Calculated properties

crystal  system  theory  remark  IR band intensity per simulation cell (electric field along the surface normal) [km/mol]
α-cristobalite SiO2(101) with a surface NH2 density of 4.9 nm⁻²  band of the bend of NH bonded to Hf and Si (one mode per cell) at the reacting site after the step N-H* + HfCl4 → N-HfCl3* + HCl, cell area 1.6 nm²  r2SCAN+rVV10  not checked against measurements; one of several forms of this termination; the product may have lower forms  96